ωB97X-D3(BJ) predicts that gaseous AlCl2(hfac)⁺ (doublet, cation of: dichloro(hexafluoroacetylacetonato)aluminium) has a q_Hirshfeld(Al) of 0.54 e, a q_Hirshfeld per Cl atom of -0.13 e, a Hirshfeld charge on the hexafluoroacetylacetonato ligand of 0.73 e, a Hirshfeld spin population on the Al atom of 0.01, a Hirshfeld atomic spin population of each Cl of 0.01 and a Hirshfeld spin population on the hexafluoroacetylacetonato ligand of 0.97.

ωB97X-D3(BJ) predicts that gaseous AlH2(NEtMe)⁺ (doublet, cation of: (ethylmethylamido)dihydridoaluminium) has a q_Hirshfeld(Al) of 0.62 e, a partial charge (Hirshfeld) per terminal H on the central Al of -0.12 e, a Hirshfeld group charge of the methylethylamido (NMeEt) ligand of 0.61 e, a Hirshfeld spin population on the Al atom of 0.03, a Hirshfeld spin population per terminal H on the central Al of 0.02 and a sum of Hirshfeld atomic spin populations over the ethylmethylamido ligand of 0.94.

ωB97X-D3(BJ) gives gaseous AlMe(acac)⁺ (singlet, cation of: (acetylacetonato)(methyl)aluminium) a q_Hirshfeld(Al) of 0.81 e, a Hirshfeld (stockholder) charge of the coordinated methyl group of -0.03 e and a Hirshfeld charge on the 2,4-pentanedionato ligand of 0.23 e.

ωB97X-D3(BJ) predicts that gaseous Al(CF3)Cl2⁻ (doublet, anion of: dichloro(trifluoromethyl)aluminium) has a q_Hirshfeld(Al) of 0.11 e, a trifluoromethyl group charge (Hirshfeld) of -0.42 e, a q_Hirshfeld per Cl atom of -0.35 e, a Hirshfeld spin population on the Al atom of 0.76, a Hirshfeld spin on the CF3 fragment of 0.09 and a Hirshfeld atomic spin population of each Cl of 0.07.